Computed values

[r2SCAN] Th2Ge3Sb (Cmmm, orthorhombic): volume per atom = 24.6 Å³ per atom
[r2SCAN] Hf3Si2(110) (P4/mbm, tetragonal): surface energy per unit area = 2.41 J/m2
[r²SCAN+rVV10] Nb2Mn3Al (P63/mmc, hexagonal): maximum local moment m_max = 2.75 μB, magnetic polarization J = 0.00 T, absolute spin polarisation at the Fermi level = 0.00 %, ferromagnetic stabilization energy relative to the lowest competing magnetic order = -178 meV per magnetic atom
[r2SCAN] tetragonal Cr5Si3: calculated VBM–CBM gap = 0.00 eV [lab value: band gap 0 eV (metallic, no gap)]
[r2SCAN] Fe4Co8Ga3Ge (R-3m, rhombohedral): E_f = -0.25 eV atom⁻¹
[AMSET without the carriers' screening of phonons (r²SCAN's bands fitted to HSE06's, with spin-orbit coupling)] ZnIn2GeN4 (Pmn21), temperature: 900, bands: hse06, carriers: electrons, doping: 19: n-type Seebeck coefficient S (10¹⁹ cm⁻³, 900 K, AMSET) = -195 μV K⁻¹, n-type PF_max at 900 K calculated with AMSET = 5.1 μW/(cm K²), maximum n-type power factor along the best axis at 900 K (AMSET) = 5.3 μW/(cm K²), thermoelectric power factor (PF) anisotropy ratio, best/worst axis, with electron doping optimised for the best axis (AMSET, T = 900 K) = 1.0, peak n-type ZT at 900 K with an assumed lattice thermal conductivity = 0.35
[HSE06] orthorhombic LaInO3 (Pnma): magnetization M = 0.00 μ_B/atom
[r²SCAN+rVV10] ilmenite sodium niobium oxide(10-17): surface energy per unit area = 0.70 J/m2